Relaxed structures from a DFT study of the aqueous cleavage of the Si-O bond of SiF3-OSi(OH)3 (a cluster model of SiO2) by acid hydrolysis with H3O⁺; 2 further explicit waters

They can include metastable forms and fragments. Learned potentials proposed many of the starting structures.

The reactants' complex (3 F, 10 H, 7 O and 2 Si atoms, charge +1, singlet), relaxed in B3LYP-D4 in a continuum of water:
22
pbc="F F F"
O -0.444 -0.075 2.168
Si 0.429 -1.2 1.346
O -0.451 -2.22 0.457
O 1.312 -2.025 2.426
O 1.358 -0.259 0.383
Si 2.243 0.364 -0.76
F 2.246 1.946 -0.715
F 1.787 -0.087 -2.207
F 3.756 -0.086 -0.614
O -1.027 2.183 0.954
O -1.669 -1.063 -1.654
O -0.774 1.47 -1.367
H -1.076 -0.352 2.85
H -0.934 -1.863 -0.334
H 1.726 -2.866 2.178
H -0.929 1.888 -0.115
H -0.812 1.366 1.502
H -1.215 2.06 -1.998
H -2.636 -1.158 -1.653
H -1.379 -1.44 -2.502
H -0.349 2.853 1.158
H -1.161 0.564 -1.503

The products' complex (3 F, 10 H, 7 O and 2 Si atoms, charge +1, singlet), relaxed in B3LYP-D4 in a continuum of water:
22
pbc="F F F"
O -1.402 -2.676 1.877
Si -0.73 -1.46 1.04
O -1.466 -1.182 -0.402
O 0.856 -1.861 0.87
O -0.814 0.027 1.681
Si -1.112 2.472 -0.142
F -1.22 3.826 -0.966
F -2.401 2.403 0.777
F 0.154 2.666 0.792
O 1.604 0.77 -2.175
O 2.643 -0.276 -0.195
O -0.981 1.278 -1.191
H -2.362 -2.713 2.012
H -1.601 -1.893 -1.048
H 1.128 -2.792 0.818
H 1.613 0.173 -2.941
H 0.657 0.943 -1.975
H -0.362 0.245 2.509
H 2.87 0.424 0.444
H 1.97 -0.889 0.247
H 2.185 0.179 -1.063
H -1.228 0.334 -0.968

An intermediate (3 F, 10 H, 7 O and 2 Si atoms, charge +1, singlet), relaxed in B3LYP-D4 in a continuum of water:
22
pbc="F F F"
O -2.027 0.792 0.74
Si -0.443 0.966 1.165
O -0.431 1.48 2.702
O 0.346 2.02 0.17
O 0.189 -0.483 0.921
Si 1.114 -1.528 0.041
F 2.556 -0.801 0.483
F 1.574 -2.919 0.745
F -0.321 -2.379 -0.501
O -2.683 -1.451 -0.318
O 1.435 -1.121 -1.564
O 1.798 1.363 -1.893
H -2.677 1.504 0.856
H 0.397 1.774 3.114
H 0.194 2.976 0.26
H -3.231 -1.99 0.285
H -2.522 -0.536 0.119
H -1.776 -1.895 -0.404
H 1.728 0.325 -1.83
H 0.793 -1.444 -2.217
H 1.258 1.726 -1.112
H 2.73 1.621 -1.762

An intermediate (3 F, 10 H, 7 O and 2 Si atoms, charge +1, singlet), relaxed in B3LYP-D4 in a continuum of water:
22
pbc="F F F"
O 0.345 1.755 1.229
Si 0.932 0.237 1.448
O 0.616 -0.413 2.893
O 2.53 0.269 1.213
O 0.208 -0.599 0.196
Si -1.56 -1.188 -0.073
F -1.83 -0.725 1.458
F -3.112 -1.723 -0.27
F -0.93 -2.648 -0.35
O -0.699 2.309 -1.089
O 1.651 -1.02 -1.77
O -1.642 -0.069 -1.301
H 0.544 2.468 1.858
H -0.3 -0.601 3.152
H 3.092 -0.472 1.489
H 0.833 -0.795 -0.658
H -0.238 2.238 -0.185
H -0.022 2.512 -1.763
H 1.972 -1.938 -1.791
H 1.161 -0.897 -2.6
H -1.079 1.372 -1.276
H -2.472 -0.073 -1.808

An intermediate (3 F, 10 H, 7 O and 2 Si atoms, charge +1, singlet), relaxed in B3LYP-D4 in a continuum of water:
22
pbc="F F F"
O 1.989 0.857 1.963
Si 1.847 0.399 0.408
O 3.091 1.034 -0.418
O 1.929 -1.237 0.208
O 0.383 0.745 -0.205
Si -0.593 2.01 -0.543
F -1.67 2.497 0.56
F 0.509 3.18 -0.127
F -0.784 2.612 -2.03
O -2.115 -1.437 0.45
O -0.056 -2.755 -0.333
O -1.858 0.699 -1.099
H 1.287 0.651 2.598
H 3.325 1.968 -0.299
H 2.728 -1.722 0.47
H -2.06 -1.222 1.398
H -2.957 -1.91 0.335
H -0.9 -2.258 -0.019
H 0.757 -2.158 -0.137
H -0.117 -2.873 -1.3
H -1.998 -0.092 -0.498
H -2.734 1.011 -1.385

An intermediate (3 F, 10 H, 7 O and 2 Si atoms, charge +1, singlet), relaxed in B3LYP-D4 in a continuum of water:
22
pbc="F F F"
O -0.038 1.739 1.402
Si 1.158 0.933 0.614
O 1.849 -0.236 1.561
O 2.383 1.898 0.163
O 0.402 0.171 -0.569
Si -1.025 -0.54 -1.134
F -0.247 -1.595 -2.146
F -1.15 -1.67 0.131
F -2.527 -0.938 -1.724
O 0.802 -2.549 1.563
O -1.022 0.808 -2.487
O -1.996 0.719 -0.076
H 0.111 2.312 2.168
H 2.478 -0.01 2.265
H 2.207 2.739 -0.284
H 1.36 -3.205 1.102
H 1.317 -1.652 1.613
H 0 -2.361 0.987
H -0.153 1.156 -2.753
H -1.538 0.638 -3.295
H -1.502 1.19 0.645
H -2.87 0.451 0.255

An intermediate (3 F, 10 H, 7 O and 2 Si atoms, charge +1, singlet), relaxed in B3LYP-D4 in a continuum of water:
22
pbc="F F F"
O -0.253 2.229 1.047
Si -0.69 1.606 -0.403
O -2.282 1.439 -0.625
O -0.191 2.445 -1.69
O 0.14 0.148 -0.354
Si 0.101 -1.153 0.936
F -1.435 -0.626 1.297
F 0.091 -2.268 2.152
F 1.57 -1.651 0.377
O 1.664 -0.244 -2.237
O -0.672 -2.323 -0.292
O 0.863 0.084 2.079
H -0.706 2.986 1.452
H -2.785 0.889 -0.004
H 0.72 2.772 -1.749
H 2.298 -0.951 -2.027
H 0.82 -0.051 -1.19
H 1.18 -0.552 -3.022
H -1.618 -2.537 -0.202
H -0.193 -3.14 -0.522
H 0.832 -0.124 3.03
H 0.548 1.023 1.948

An intermediate (3 F, 10 H, 7 O and 2 Si atoms, charge +1, singlet), relaxed in B3LYP-D4 in a continuum of water:
22
pbc="F F F"
O -1.381 -1.739 -0.072
Si -1.566 -0.226 -0.649
O -3.104 0.213 -0.418
O -1 0.044 -2.151
O -0.517 0.715 0.243
Si 1.563 0.837 0.117
F 3.173 1.023 -0.117
F 1.316 2.341 0.747
F 1.42 -0.623 -0.631
O 0.336 -1.979 2.029
O 1.609 0.059 1.662
O 1.186 1.562 -1.581
H -2.053 -2.424 -0.218
H -3.47 0.996 -0.859
H -1.252 -0.487 -2.922
H -0.877 1.261 0.964
H -0.334 -2.024 1.292
H 0.915 -2.757 1.935
H 1.621 0.632 2.445
H 0.952 -1.036 1.879
H 0.999 2.517 -1.618
H 0.466 1.094 -2.076
